{"formula": "YAl₃N₄", "sg": "Cm, No. 8", "case": "substitutional B impurity at the N site (B_N), an ordered alloy, on the 2a site with 2 Al + 2 Y neighbours at a mean 1.99 Å", "xc": "hybrid DFT (HSE06)", "nearest-neighbor B-N distance (charge state +1) [Å]": 1.36, "off-center distance of the B dopant, charge state +1 [Å]": 2.35, "nearest-neighbor B-N distance (charge state 0) [Å]": 1.41, "off-center distance of the B dopant, charge state 0 [Å]": 2.82, "nearest-neighbor B-N distance (charge state -1) [Å]": 1.49, "off-center distance of the B dopant, charge state -1 [Å]": 2.87}
{"formula": "Si2H6 adsorbed on amorphous Al2O3 with 7.2 F per nm²", "case": "coverage 0.90 per nm², intact", "xc": "r²SCAN+rVV10", "remark": "not checked against measurements; one small patch, and a learned potential made the glass; the surface is metastable, as it has a lower form", "E_slab+ads − E_slab − E_ads,free [eV]": -0.59}
{"formula": "the gas-phase ion-pair formation e⁻ + RuCl(CO) → RuCl⁻ + CO⁺ + e⁻", "xc": "PBE0-D3(BJ)//ωB97X-D3(BJ)", "remark": "not checked against measurements; a ground state's spin is unsure", "reaction threshold energy from thermochemistry at 0 K [eV]": 14.67}
{"formula": "wurtzite CoO(0001) with 5.7 bridging OH per nm² (a model of cobalt's native oxide)", "case": "reaction O-H* + Hf(OiPr)4 → O-Hf(OiPr)3* + iPrOH (Hf(OiPr)4 = tetraisopropoxohafnium), 1.40 nm² cell", "xc": "optB88-vdW//r²SCAN+rVV10", "remark": "r2SCAN+rVV10 missed its lab check on barriers; this method nearly closes the oxide's gap", "E_TS − E(separated reactants) [eV]": -2.44}
{"formula": "a-Si₃N₄ with 4.3 NH₂/nm² and 4.3 NH/nm²", "case": "Mo(CO)6 adsorbed on a full inhibitor layer of methanesulfonic acid (bound by MeSO3H + NH2* → CH3SO3* + NH3; 3.4 per nm²), less one molecule per cell,, 1.16 nm² cell, gas at 10 Pa", "xc": "transition-state theory on rev-vdW-DF2//r²SCAN+rVV10", "remark": "not checked against measurements; one patch of a glass that a learned potential made; the slab has a lower form; with estimated vibrations", "log10 of the equilibrium site occupancy (fraction of sites) by the intact molecule at 250 °C, neglecting reactions": -7.7}
{"formula": "metathesis reaction Ir(CH₂CHCH₂)(CO)₃ + Si₂H₆ → IrH(CO)₃ + CH₂CHCH₂SiH₂SiH₃ in the gas phase", "xc": "ωB97X-D3(BJ)", "new Ir–H bond length in the first product [Å]": 1.65, "Mayer bond index for the Ir-H bond formed in the first product": 0.78, "Hirshfeld partial charge on the Ir atom of the first product [e]": -0.10, "interatomic distance R(Si-C) of the newly created bond in the second product [Å]": 1.89, "Mayer bond order of the new Si-C bond in the second product": 1.04, "q(Si) (Hirshfeld, reaction site, second product) [e]": 0.23}
{"formula": "bare W(110)", "case": "reaction MoCl5 → MoCl4* + Cl* at a full inhibitor layer of acetic acid (bound by AcOH → C2H3O2* + ½ H2; 7.4 per nm²), less one molecule per cell,, 1.48 nm² cell", "xc": "r²SCAN+rVV10", "remark": "the inhibitors move aside, over an unknown barrier", "reacting Mo-Cl distance at the transition state [Å]": 2.64, "reacting Cl-W distance at the transition state [Å]": 2.78}
{"formula": "amorphous Ga-Zn-O with Ga:Zn = 1:5", "case": "O atom (bonded to 1 Ga and 2 Zn at 1.79 to 1.93 Å), defect-free, quenched sample 2", "xc": "r²SCAN with semicore states", "remark": "such values missed their lab check; a learned potential made the glass", "¹⁷O QCC (C_Q) [MHz]": -3.61}